Ti2WCu in P4/mmm, (110) surface, 6.7 Å film
functional: r2SCAN
work function: 4.47 eV

rhombohedral Ga3InPAs3 (11-20) in R3m, 4.0 Å thick film
functional: SOGGA
remark: doubtful: it includes the strain energy of another functional's geometry
surface energy: 0.53 J/m²

Ba2SrAg6 in P-31m, neutral H interstitial, 27-atom cell
functional: r2SCAN
density of states within about 0.4 eV of the Fermi level: 0.367 states/eV per atom

orthorhombic Al3Cu2NiHf2Sc in Amm2
functional: HSE06
theoretical band gap: 0.00 eV

monoclinic Au in C2/m, Pt at a substitutional site (Pt(Au)) (site 2 of 2), 1/27 substitution
functional: HSE03
remark: doubtful
density of states within about 0.4 eV of the Fermi level: 0.208 states/eV per atom

Al3Zr2, thin film exposing the (110) face, parent-cubic {210} orientation, thickness of about 9 Å, with replacement of the outermost aluminum by gallium
functional: PBEsol
density of states within about 0.2 eV of the Fermi level: 0.819 states/eV per atom

Cs4BiSbO5 in Cm
functional: LAK
formation energy: -1.64 eV per atom

orthorhombic CuPt2 in Pnma
functional: MEAM (force field)
volume: 14.2 Å³ per atom